Calculated properties

tetragonal BaPbF₄ [P4/mmm, no. 123] / GGA-PBEsol / hole effective mass mh* harmonically averaged over directions: 2.709 m_0 / GH: 24.62 GPa / Hill-averaged Young's modulus: 66.06 GPa / elastic constant C11: 103.3 GPa / elastic constant C12: 53.42 GPa
tetragonal YInN₂ [I-42d, no. 122] / r2SCAN meta-GGA (remark: doubtful) / hole effective mass mh* harmonically averaged over directions: 2.250 m_0
tetragonal LiSr₂CuO₄ [P4/mmm, no. 123] / r2SCAN meta-GGA / hole effective mass mh* harmonically averaged over directions: 1.021 m_0
rhombohedral K₄ZnSb₂ [R-3m, no. 166] / GGA-PBEsol (remark: doubtful) / hole effective mass mh* harmonically averaged over directions: 1.623 m_0
SrLiAuGeS2Se2 [P1] / rev-vdW-DF2 / hole effective mass mh* harmonically averaged over directions: 0.448 m_0
monoclinic KRbNa₂ZrS₃Se [Cm, no. 8] / r2SCAN meta-GGA (remark: doubtful) / hole effective mass mh* harmonically averaged over directions: 3.908 m_0
triclinic Cs₂Sb₂STe₂Se [P1, no. 1] / AM05 / hole effective mass mh* harmonically averaged over directions: 1.291 m_0
monoclinic MgCu₂Ga₂S₅ [Cm, no. 8] / GGA-PBEsol / hole effective mass mh* harmonically averaged over directions: 0.692 m_0 / GH: 29.56 GPa / Hill-averaged Young's modulus: 78.90 GPa / highest phonon frequency at q = 0 for the cell used in the calculation: 397.2 cm^-1 / isotropic Poisson ratio (VRH): 0.335 / longitudinal wave speed cL in a polycrystal: 5.502 km/s
ZrRuAl2 [F-43m] / GLLB-SC / hole effective mass mh* harmonically averaged over directions: 0.485 m_0
cubic NaBaSrO₆I [F-43m, no. 216] / r2SCAN meta-GGA (remark: doubtful) / hole effective mass mh* harmonically averaged over directions: 1.669 m_0
orthorhombic Ba₂AlInO₅ [Fmm2, no. 42] / r2SCAN+D3(BJ) (remark: doubtful) / hole effective mass mh* harmonically averaged over directions: 2.379 m_0
ScInN2 [Pmmn] / rev-vdW-DF2 / hole effective mass mh* harmonically averaged over directions: 0.577 m_0
triclinic Mg₂SiSeS₃ [P1, no. 1] / r2SCAN meta-GGA (remark: doubtful) / hole effective mass mh* harmonically averaged over directions: 1.343 m_0
triclinic CsSnTe₂S [P1, no. 1] / r2SCAN meta-GGA (remark: doubtful) / hole effective mass mh* harmonically averaged over directions: 1.032 m_0
rhombohedral Ag₂SrGeCl₆ [R3, no. 146] / WC (remark: doubtful) / hole effective mass mh* harmonically averaged over directions: 1.488 m_0
triclinic SnHfSiGeO₇ [P1, no. 1] / optPBE-vdW (remark: doubtful) / hole effective mass mh* harmonically averaged over directions: 1.959 m_0
Rb4BeAs2 [R-3m] / r2SCAN+D3(BJ) / hole effective mass mh* harmonically averaged over directions: 1.936 m_0
tetragonal Al₃PAs₂ [I-4m2, no. 119] / GGA-PBEsol / hole effective mass mh* harmonically averaged over directions: 0.268 m_0 / GH: 41.45 GPa / Hill-averaged Young's modulus: 105.4 GPa / elastic constant C11: 141.0 GPa / elastic constant C12: 32.36 GPa
rhombohedral K₃Ag₃Bi₂ [R-3m, no. 166] / r2SCAN meta-GGA (remark: doubtful) / hole effective mass mh* harmonically averaged over directions: 0.579 m_0
monoclinic Ca₂MgTeO₆ [C2/m, no. 12] / r2SCAN meta-GGA (remark: doubtful) / hole effective mass mh* harmonically averaged over directions: 1.785 m_0
NaCdP [F-43m] / r2SCAN meta-GGA / hole effective mass mh* harmonically averaged over directions: 0.141 m_0
Ba6MgZnO8 [R32] / EV93 / hole effective mass mh* harmonically averaged over directions: 1.202 m_0
hexagonal NaSrCO₃F [P-6m2, no. 187] / r2SCAN meta-GGA (remark: doubtful) / hole effective mass mh* harmonically averaged over directions: 1.860 m_0
monoclinic Pb₄Te₂BrCl₃ [Cm, no. 8] / MS-B86bl / hole effective mass mh* harmonically averaged over directions: 0.905 m_0
orthorhombic KLiTe [Pnma, no. 62] / r2SCAN meta-GGA / hole effective mass mh* harmonically averaged over directions: 0.671 m_0
Be3CdSe2Te2 [C2] / GGA-PBEsol / hole effective mass mh* harmonically averaged over directions: 0.331 m_0 / GH: 33.46 GPa / Hill-averaged Young's modulus: 85.06 GPa / highest phonon frequency at q = 0 for the cell used in the calculation: 517.8 cm^-1 / energy relative to the composition-weighted average of Be₂SeTe and Cd₂SeTe in their I-42d forms: 39.29 meV per atom / isotropic Poisson ratio (VRH): 0.271
orthorhombic Ca₂TaNO₃ [Cmcm, no. 63] / DFT-LDA (remark: doubtful) / hole effective mass mh* harmonically averaged over directions: 0.402 m_0
trigonal HfSn₄Se₁₀ [P-3m1, no. 164] / r2SCAN+rVV10 / hole effective mass mh* harmonically averaged over directions: 0.313 m_0
rhombohedral Zn₃MoO₆ [R3, no. 146] / OFR2 / hole effective mass mh* harmonically averaged over directions: 0.967 m_0
B2NP [I-42d] / r2SCAN meta-GGA / hole effective mass mh* harmonically averaged over directions: 0.824 m_0
cubic Li₃VTe₄ [P-43m, no. 215] / r2SCAN meta-GGA / hole effective mass mh* harmonically averaged over directions: 1.122 m_0
orthorhombic La₂SeSCl₂ [Pmn2₁, no. 31] / HISS+SOC / hole effective mass mh* harmonically averaged over directions: 0.692 m_0 / energy relative to the composition-weighted average of LaSeCl and LaSCl in their Pnma forms: 6.156 meV per atom